Computed values

tetragonal Au₃Sc₄BaGe (P4/nmm, no. 129) | r2SCAN meta-GGA | formation energy per atom -0.8 eV/atom
ZrNi2Si2 (I4/mmm) | r2SCAN meta-GGA | formation energy per atom -0.8 eV/atom
cubic Al₅AgS₈ (F4̄3m, no. 216) | r2SCAN+rVV10 | formation energy per atom -1.1 eV/atom
monoclinic Cu₉K₂S₆ (Pm, no. 6) | r2SCAN meta-GGA | formation energy per atom -0.5 eV/atom
rhombohedral NbLaBa₂O₆ (R3̄, no. 148) | r2SCAN meta-GGA | formation energy per atom -3.3 eV/atom
L12 Pd₃Lu | r2SCAN meta-GGA | formation energy per atom -0.9 eV/atom
alpha-Mg₂P₂O₇ | r2SCAN meta-GGA | formation energy per atom -2.8 eV/atom
cubic Ni₂Y₂O₇ (Fd3̄m, no. 227) | r2SCAN meta-GGA | formation energy per atom -2.3 eV/atom
rhombohedral HfInS₂ (R3̄m, no. 166) | r2SCAN meta-GGA | formation energy per atom -1.3 eV/atom
cubic Pd₃YB (Pm3̄m, no. 221) | r2SCAN+rVV10 | formation energy per atom -0.6 eV/atom
MgHfN2 (R-3m) | r2SCAN+rVV10 | formation energy per atom -1.7 eV/atom
cubic PdYTe (F4̄3m, no. 216) | r2SCAN+rVV10 | formation energy per atom -1.0 eV/atom
Na2Tb2ThCl12 (P1) | r2SCAN+rVV10 | formation energy per atom -2.5 eV/atom
orthorhombic AlRe₂Y₂ (Cmce, no. 64) | r2SCAN meta-GGA | formation energy per atom -0.1 eV/atom
tetragonal Hf₂Y₂HO (P4̄m2, no. 115) | GGA-PBE | formation energy per atom -1.0 eV/atom
tetragonal InTl₂KCl₄ (I4/mmm, no. 139) | r2SCAN+rVV10 | formation energy per atom -1.4 eV/atom
orthorhombic Pd₂Sr₃As₂ (Immm, no. 71) | r2SCAN meta-GGA | formation energy per atom -1.0 eV/atom
hexagonal Fe₂Y₂Br (P6̄m2, no. 187) | r2SCAN meta-GGA | formation energy per atom -0.5 eV/atom
tetragonal Ni₂CeGe₂ (I4/mmm, no. 139) | r2SCAN meta-GGA | formation energy per atom -0.7 eV/atom
vacancy-ordered double perovskite SnCs₂Br₆ | r2SCAN meta-GGA | formation energy per atom -1.4 eV/atom
monoclinic Au₂AgCsS₂ (C2/m, no. 12) | r2SCAN+rVV10 | formation energy per atom -0.5 eV/atom
tetragonal Ru₂SrGe₂ (I4/mmm, no. 139) | GGA-PBE | formation energy per atom -0.5 eV/atom
tetragonal In₂CdS₄ (I4̄, no. 82) | HSE06+D3 | formation energy per atom -0.7 eV/atom
monoclinic Sr₂PO₃N (C2/m, no. 12) | r2SCAN meta-GGA | formation energy per atom -2.6 eV/atom